Calculated properties

We ran r2SCAN+rVV10 on a (110)-oriented surface of chalcopyrite InGaP2 and found that its ionization energy is 5.5 eV.
We ran DFT-r2SCAN on a (11-22)-oriented surface of ScAs (P-6m2) and found that its ionization energy is 4.5 eV.
When a (110)-oriented surface of CaSiN2 (I-42d) is calculated with DFT-r2SCAN, the ionization energy is 4.6 eV.
We ran r2SCAN+rVV10 on a (0001)-oriented surface of 2H-MoSe2 (P63/mmc) and found that its ionization energy is 5.4 eV.
When a (10-1)-oriented surface of LaB2N3 (P21) is calculated with DFT-r2SCAN, the ionization energy is 2.9 eV.
When a (100)-oriented surface of B1 LaP is calculated with DFT-r2SCAN, the ionization energy is 3.8 eV.
When the (010) surface of Na2CdSnS4 (Pmn21) is calculated with r2SCAN+rVV10, the ionization energy is 5.3 eV.
When a (210)-oriented surface of AgBiTi2O6 (Pmc21) is calculated with r2SCAN+rVV10, the ionization energy is 6.6 eV.
We ran r2SCAN+U on a (311)-oriented surface of Ba2FeSbO6 (Fm-3m) and found that its ionization energy is 5.5 eV.
We ran DFT-r2SCAN on a (001)-oriented surface of stannite-type Cu2HgSiTe4 and found that its ionization energy is 4.8 eV.
When a (010)-oriented surface of ZnAlON (Pmc21) is calculated with DFT-r2SCAN, the ionization energy is 5.7 eV.
We ran DFT-r2SCAN on the (11-2) surface of Zn2I5Cl (C2/c) and found that its ionization energy is 6.4 eV.
When a (102)-oriented surface of AgZn2InTe4 (I-42m) is calculated with r2SCAN+rVV10, the ionization energy is 5.3 eV.
We ran DFT-r2SCAN on a (100)-oriented surface of NaAsTe2 (I41md) and found that its ionization energy is 4.9 eV.
When a (100)-oriented surface of PbAl2Te4 (I422) is calculated with r2SCAN+rVV10, the ionization energy is 5.9 eV.
When a (0001)-oriented surface of TlInSe2 (R-3m) is calculated with DFT-r2SCAN, the ionization energy is 4.2 eV.
We ran r2SCAN+rVV10 on a (010)-oriented surface of HgCd3Se4 (Pmn21) and found that its ionization energy is 5.9 eV.
We ran DFT-r2SCAN on a (100)-oriented surface of TlBaLaSc2Se2S4 (Cmmm) and found that its ionization energy is 4.9 eV.
We ran DFT-r2SCAN on the (010) surface of Sc2S3 (Fddd) and found that its ionization energy is 5.8 eV.
When a (10-14)-oriented surface of Ba6Y2CoTa3O18 (R-3) (NSP calculation) is calculated with r2SCAN+rVV10, the ionization energy is 3.9 eV.
When a (010)-oriented surface of Mg2HgSe3 (Cc) is calculated with r2SCAN+rVV10, the ionization energy is 6.3 eV.
We ran DFT-r2SCAN on a (010)-oriented surface of ZnBe2Te3 (Imm2) and found that its ionization energy is 5.5 eV.
We ran r2SCAN+rVV10 on the (0001) surface of Ge(SeO3)2 (P-3) and found that its ionization energy is 6.1 eV.
We ran DFT-r2SCAN on a (010)-oriented surface of BeGeN2 (Pmc21) and found that its ionization energy is 6.4 eV.
We ran DFT-r2SCAN on a (11-20)-oriented surface of CaY4ReIr2AlH24 (P3m1) and found that its ionization energy is 4.5 eV.
When a (112)-oriented surface of CuAu-ordered Ga2SbAs (P-4m2) is calculated with r2SCAN+rVV10, the ionization energy is 4.9 eV.
We ran DFT-r2SCAN on a (110)-oriented surface of Ba2Sr3Ge2N6 (C2/c) and found that its ionization energy is 2.6 eV.
We ran DFT-r2SCAN on the (001) surface of Be2Mn2Al3Rh5Se16 (P2) and found that its ionization energy is 5.7 eV.
We ran r2SCAN+rVV10 on a (11-22)-oriented surface of CaNiCo2O6 (P-31m) (NSP calculation) and found that its ionization energy is 4.9 eV.
We ran DFT-r2SCAN on a (100)-oriented surface of GaSbO4 (I41md) and found that its ionization energy is 8.0 eV.
We ran DFT-r2SCAN on the (100) surface of Fe2CoAs2P4 (P21/c) (no spin) and found that its ionization energy is 5.0 eV.
When a (100)-oriented surface of SrBrF5 (P-1) is calculated with DFT-r2SCAN, the ionization energy is 7.7 eV.